Simulation summary

## the reaction cyclo[C(CHCH2)CHCHCHCHCH]* → cyclo[C(CHCH)CHCHCHCHCH]* + H* on Mo(321)
rev-vdW-DF2 results
remark: this method missed its lab check
activation energy (E<sub>a</sub>) relative to the adsorbed reactant state: 0.84 eV
transition-state energy referenced to the vapor-phase reactant: -3.08 eV

## the reaction CH2OH* → CH2* + OH* on Ru(10-11)
optB88-vdW//rev-vdW-DF2 results
remark: the same calculation in rev-vdW-DF2 missed its lab check
activation energy (E<sub>a</sub>) relative to the adsorbed reactant state: 0.45 eV

## Mo(NH<sub>2</sub>)Cl<sub>4</sub>* rearrangement to Mo(HCl)(NH)Cl<sub>3</sub>* over Mo/N-terminated β-Mo<sub>2</sub>N(001)
r2SCAN+rVV10//rev-vdW-DF2 results
remark: the same calculation in rev-vdW-DF2 missed its lab check; may include the slab's own magnetism
activation energy (E<sub>a</sub>) relative to the adsorbed reactant state: 1.97 eV

## reaction Rh(Me-amd)(CO)2* → Rh(CH3NC(CH3)NCH2)(CO)2* + H* on Rh(111), Me-amd: N,N'-dimethylacetamidinate
RPBE//rev-vdW-DF2 results
activation energy (E<sub>a</sub>) relative to the adsorbed reactant state: 0.42 eV
transition-state energy referenced to the vapor-phase reactant: -0.56 eV

## the reaction CH3C(CH)CH* → CH2C(CH)CH* + H* on Si-terminated hexagonal MoSi2(10-11)
optB88-vdW//rev-vdW-DF2 results
remark: the same calculation in rev-vdW-DF2 missed its lab check
activation energy (E<sub>a</sub>) relative to the adsorbed reactant state: 1.07 eV

## reaction Ir(EtCp)(cod)* → Ir(cyclo[CCH2CH2CHCHCH2CH2CH])(EtCp)* + H* on Ir(111) precovered with 5.6 NH per nm², 1.61 nm² cell, cod: 1,5-cyclooctadiene
r2SCAN+rVV10//rev-vdW-DF2 results
remark: the same calculation in rev-vdW-DF2 missed its lab check on clean surfaces' barriers; the layer has a lower arrangement that the search missed; the layer rearranges into a higher form than its reference, and a lower one may exist; the search may have missed a lower arrangement of the layer
activation energy (E<sub>a</sub>) relative to the adsorbed reactant state: 1.18 eV